Calculated properties

amorphous ternary oxide containing gallium and zinc in a mole ratio of 1 to 2, Zn atom (bonded to 4 O at 1.88 to 2.04 Å), sample 5, generated by quenching, no defect introduced
functional: LAK on r2SCAN geometries
remark: such values missed their lab check; a learned potential made the glass
C_Q(⁶⁷Zn): -22.2 MHz

monoclinic HfO₂(001) after amination, with bridge-bonded NH₂ at 3.8 nm⁻² and bridge-bonded OH at 3.8 nm⁻², Cl atom (bonded to Mo, and to Hf of the surface; accepting an H bond from N) of intact adsorbed MoO2Cl2, surface concentration Γ = 0.95 nm⁻²
functional: r2SCAN ΔSCF on r2SCAN+rVV10 geometries
remark: its lab check passed, but had no case like this; the surface is metastable, as it has a lower form
Cl 2p3/2 binding energy (referenced to the vacuum level of the adsorbate-free surface, calibrated to one measured line): 202.79 eV

Rh(111) (clean surface), O atom (bonded to 3 Rh of the surface) of the adsorbed product of the step OMe* → O* + CH3* (earlier: OMe is adsorbed alone), surface concentration Γ = 1.01 nm⁻²
functional: r2SCAN ΔSCF on r2SCAN+rVV10 geometries
remark: the product may have lower forms
O 1s core-level binding energy (CLBE, Fermi-level reference, aligned to one measured peak): 529.75 eV

N vacancy near the interface of Si₃N₄ on the polar faces of Al₀.₂₅Ga₀.₇₅N, within amorphous Si₃N₄, 5.0 Å from interface 1 (Al₀.₂₅Ga₀.₇₅N (0001), metal face, against Si₃N₄), 3 Si neighbours at the site
functional: DFT-HSE06
remark: one site in one model; shallow levels aren't counted; includes a wider rearrangement of the stack; its rebonding leaves an atom further out short of a bond
equilibrium trap charge state with the Fermi level at Ev of Al₀.₂₅Ga₀.₇₅N: 3 e
stable defect charge state at EF = EC of Al₀.₂₅Ga₀.₇₅N: -1 e

α-AlF₃(011̄2) decorated with a single added AlF₃ unit, ligand transfer F* + AlCl3 → Cl* + AlFCl2, which hands Cl to the added Al atom (originally bonded to 5 F), A = 1.92 nm² per surface cell
functional: ωB97M-V//r2SCAN+rVV10
remark: r2SCAN+rVV10 missed its lab check on barriers; a higher saddle may lie on the way; a lower path may exist; the barrier may be largely the molecule's release from another site
activation barrier relative to the adsorbed state: 1.93 eV
saddle-point energy relative to the separated reactants: -0.53 eV
reverse reaction barrier with the products still adsorbed: 0.95 eV

α-Al2O3 in R-3c, Hf on Al's site next to Zn on Al's site, charge +1, spin 1/2, about C1 symmetry, nucleus: Al with 6 O at 1.83 to 1.99 Å, 1.95 Å from the atom with the most spin
functional: DD-PBE0 on HSE06 geometries
remark: HSE06, which gave the structure, may spread the hole too far; the isotropic part lacks core polarization
isotropic component of the aluminum-27 hyperfine interaction: -15.4 MHz
²⁷Al dipolar hyperfine coupling b (A∥ = a_iso + 2b): 0.80 MHz

clean a-InGaZnO₄ slab, reaction N2H4 → NHNH2* + H* (dissociative adsorption), lateral cell size 1.16 nm²
functional: r2SCAN+rVV10
remark: one patch of a glass that a learned potential made
slab HOMO energy vs. vacuum before reaction: -7.25 eV
E_LUMO of the slab vs. vacuum (before the step): -5.33 eV
Δμz per cell at the TS relative to the surface before reaction (z along the outward normal): 0.72 e Å

Ta2AlC in P63/mmc, Bi on Al's site
functional: DFT-r2SCAN
atomic magnetic moment of bismuth: 0 μ_B
relaxation volume: 7.8 Å^3
closest Bi-Ta contact: 2.89 angstrom
closest Bi-Al contact: 3.21 angstrom

amorphous Ga-Zn oxide (Ga:Zn = 5:1), O atom (bonded to 2 Ga and 1 Zn; 3.06 Å from the defect) at an O vacancy with one H 2.2 Å away (charge -1; as H on metal; the missing O was bonded to 2 Ga and 1 Zn; the metals nearest to the vacant site are Ga at 1.6 Å, Ga at 1.7 Å, Zn at 2.4 Å, Ga at 3.0 Å and Ga at 3.1 Å)
functional: DFT-r2SCAN
remark: such values missed their lab check; a learned potential made the glass; metals trap two of the electrons
C_Q(¹⁷O): 6.25 MHz
EFG tensor asymmetry: 0.39

the gas-phase dissociative ionization e⁻ + WCl5(py) → WCl4(py) + Cl⁺ + 2 e⁻, py: pyridine
functional: B2GP-PLYP-D3(BJ)//ωB97X-D3(BJ)
remark: not checked against measurements
0 K thermochemical threshold energy: 15.78 eV

Al1 As1, O-on-As substitution (O(As)), charge -1, Cs symmetry, local vibrational mode: the 3rd highest of 8, mostly of atoms other than the defect's O, in a phonon gap
functional: RPBE at r2SCAN's lattice
remark: its lab check passed, but had no case like this
ω_harm (64-site cell, 1 k-point): 294 cm⁻¹

AlH₂* + CuCl* → AlH₂Cl* + Cu* over the Al/Cu-terminated (101) face of theta-CuAl₂
functional: harmonic transition-state theory on RPBE//rev-vdW-DF2
log10 of the forward rate coefficient in s⁻¹ per surface site at 200 °C, for unit coverages of the reactants: 9.2
log10 of the forward rate coefficient in s⁻¹ per surface site at 300 °C, for unit coverages of the reactants: 9.8
log10 of the forward rate coefficient in s⁻¹ per surface site at 400 °C, for unit coverages of the reactants: 10.2
log10(k_rev/s⁻¹) at 300 °C, per site at unit coverages: 7.1

rhombohedral Bi₂Se₃ in R3̄m, vanadium-on-Bi substitution
functional: DFT-HSE06
V–Se nearest-neighbour bond length for charge 0: 2.60 angstrom
off-center distance of the V dopant, charge state 0: 0.29 angstrom
V–Se nearest-neighbour bond length for charge -1: 2.68 angstrom
off-center distance of the V dopant, charge state -1: 0.25 angstrom

clean β-Si₃N₄(0001) surface, Sn atom (bonded to 4 N, and to N of the surface) of intact adsorbed Sn(NMe2)4, surface concentration Γ = 0.67 nm⁻²
functional: HSE06 ΔSCF on r2SCAN+rVV10 geometries
remark: not checked against measurements; the surface is metastable, as it has a lower form; less sure, as electrons probably drifted into a level that the hole pulls down
ΔEB(Sn 3d5/2) relative to Sn bonded to 4 N in gas-phase TDMASn: 1.28 eV

amorphous ternary oxide containing gallium and zinc in a mole ratio of 2 to 1, Ga atom (bonded to 4 O at 1.85 to 1.91 Å), sample 8, generated by quenching, no defect introduced
functional: r2SCAN with semicore states
remark: such values missed their lab check; a learned potential made the glass
⁷¹Ga C_Q: 25.2 MHz

short-circuited TiN(111)/Hf₀.₅Zr₀.₅O₂(001)/TiN(111) capacitor with a polar Pca2_1 film and Ti-terminated electrodes, 8 cation planes thick, ordered alloy, rock-salt TiN strained to fit the film, abrupt single-domain model, polarization counted from cubic fluorite, with 1/2 N added for each outermost cation at its top interface, at the top electrode
functional: LDA on r2SCAN+rVV10 geometries
remark: the same calculation in r2SCAN+rVV10 missed its lab check; a band edge is near the Fermi level in r2SCAN+rVV10, so carriers may spill into the film; electrons in the film probably pin an interface's barrier; includes any change in the interface's bonding
change in electron Schottky barrier height on polarization reversal (P away from minus toward the electrode): 0.80 eV